DFT results

Compound & Symmetry & System & Functional & Result \\
\hline
CsClF$_{2}$ & C2/m & - & TPSS & theoretical band-gap energy 3.96 eV \\
CsEuF3 & Pm-3m & Ca substituting for Eu, 1 in 8 & GGA-PBEsol & electronic density of states near the Fermi level (within about 0.4 eV) 1.370 states/eV per atom; spin polarization ratio near the Fermi energy 97.86 %; M$_{tot}$ per cell 48.78 Bohr magnetons; largest on-site spin moment 6.730 Bohr magnetons \\
HfZr4N4 & I4/m & Ta substituting for Hf, 1 in 4 & r²SCAN & electronic density of states near the Fermi level (within about 0.4 eV) 0.370 states/eV per atom \\
(100)-oriented InNi$_{2}$La$_{2}$ surface & P4/mbm & 11.3 Å film & GGA-PBEsol & work function 2.73 eV \\
(110)-oriented In$_{2}$Ir surface & Fm$\bar{3}$m & 6.7 Å film & HSE & work function 4.38 eV \\
Ba2In2Bi2P & C2/m & (010) surface, 10.8 Å film & r²SCAN & work function 3.49 eV \\
AlAg$_{2}$NaF$_{6}$ & R$\bar{3}$ & neutral interstitial Li (Li$_{i}$), 30-atom cell, from the pure elements & r2SCAN+D3(BJ) & E$_{form}$ -0.42 eV \\
(10$\bar{1}$1)-oriented Mn$_{6}$Nb$_{7}$ surface & R$\bar{3}$m & 8.4 Å film & GGA-PBEsol & surface energy σ 3.00 J/m2 \\